First-principles data

crystal & symmetry & system & functional & remark & result \\
\hline
fluorinated ($\bar{1}$11)-oriented slab of monoclinic HfO$_2$ with 18.3 × 10¹⁴ fluorine atoms per cm² & - & reaction Hf* + 4 F* + CF3COOH(g) → Hf vacancy + HfF3(CF3COO)(g) + HF(g) at a top Hf atom (originally bonded to already come out onto the surface, 6.3 Å from its site, and has 6 F), restructured surface, 1.31 nm² supercell & HSE06-D3(BJ)//r2SCAN+rVV10 & r2SCAN+rVV10 missed its lab check on which materials etch; the surface has many rebuilt forms, and lower ones may exist; the surface is metastable, as it has a lower form & overall reaction energy per atom removed 2.90 eV \\
rupture of the Al–O linkage of Al(OH)$_2$(H$_2$O)–OSi(OH)$_3$ (a molecular model of aluminum silicate) on reaction with HCl in water & - & extra explicit H2O: 3, etchant: 1 mol/L, preassociated, pathway: metal binds incoming ligand first & LC-ωPBE-D3(BJ)/SMD//B3LYP-D4 & this method missed its lab check; includes the metal's uptake of water; the metal may hold too few waters; forms with a further bridge, which can be much lower, were left out & Gibbs energy of the product complex relative to the separated reactants (25 °C) -10.6 kJ/mol \\
ionizing collision of an electron with a free GeF$_2$I$_2$ molecule producing GeFI$_2$ + F⁺ + 2e & - & - & ωB97M-V//ωB97X-D3(BJ) & not checked against measurements & thermochemical threshold energy at 0 K 22.35 eV \\
Rh & Fm$\bar{3}$m & densely packed, square-faceted A step on the (111) facet, no reconstruction, monolayer-high, from the (223) vicinal surface with 10.8 Å wide terraces & LDA on rescaled PBEsol geometries & such dipoles came out smaller than the few measured ones & step dipole moment per period (positive if it lowers the work function) 0.145 D \\
O vacancy with added 2 H near the interface of amorphous SiO$_2$ on amorphous InGaZnO$_4$ (model 2) & - & 1.3 Å deep in a-InGaZnO$_4$, measured from interface 2 & HISS & one site in one model; a lower structure may be missing; the passivant doesn't stay bonded at the defect; an unsure charge correction; not checked against measurements & binding energy (positive if bound) relative to 2 free H atoms (Fermi level at the VBM of amorphous InGaZnO4) 11.61 eV; binding energy (positive if bound) relative to 2 free H atoms (Fermi level at mid-gap of amorphous InGaZnO4) 8.06 eV \\
gas-phase ligand exchange SiH3N(CH3)2 + Al(CH3)3 → SiH3CH3 + Al(N(CH3)2)(CH3)2 & - & - & PBE0-D3(BJ)//ωB97X-D3(BJ) & not checked against measurements & activation enthalpy at 298 K (from separated reactants, singlet path) -2.7 kJ/mol \\
isolated Sc⁰–W⁰ atom pair & - & lowest electronic state found, relative to the separated-atom limit & scalar-relativistic MP2 & not checked against measurements & interaction energy (0.9 Å apart) 215.7 eV \\
isolated S⁰–Y⁰ atom pair & - & lowest electronic state found, relative to the separated-atom limit & scalar-relativistic MP2 & not checked against measurements & interaction energy (0.2 Å apart) 11399.8 eV; interaction energy (0.25 Å apart) 6980.5 eV; interaction energy (0.3 Å apart) 4556.4 eV; interaction energy (0.35 Å apart) 3152.3 eV; interaction energy (0.4 Å apart) 2279.9 eV; interaction energy (0.45 Å apart) 1657.3 eV \\